{"formula": "amorphous InGaZnO4 of low density (5.53 g/cm³)", "case": "In atom (with a share of the trapped electrons; neighbours O at 2.15, 2.15, 2.27 and 2.45 Å; nearest metal In at 2.97 Å; 3.25 Å from the defect) at interstitial H (charge -1; as a hydroxyl; nearest metals Ga at 2.4 Å, In at 2.6 Å, In at 2.7 Å, Ga at 2.7 Å and Ga at 2.9 Å)", "xc": "r2SCAN", "remark": "such values missed their lab check, which had only other elements; a learned potential made the glass; metals trap two of the electrons, and in HSE06 such forms are almost never as stable as charge +1", "quadrupole coupling C_Q of ¹¹⁵In [MHz]": -233, "field-gradient asymmetry η": 0.67}